Computed values

r2SCAN run on IrPdGe₂ [Pmc2₁, #26], (010) slab, thickness t = 6.2 Å finished: density of states within about 0.2 eV of the Fermi level = 0.288 states/eV per atom
PBE run on Hf₂Sn₂Se₄Te₃S, atomically thin sheet finished: density of states within about 0.4 eV of the Fermi level = 0.266 states/eV per atom
HSE06 run on Zn2SSe [R3m], (11-20) surface, 7.9 Å film finished: ionization potential = 6.58 eV
PBEsol run on Si₄CGe₃ [Amm2, #38] finished: density of states within about 0.4 eV of the Fermi level = 0.151 states/eV per atom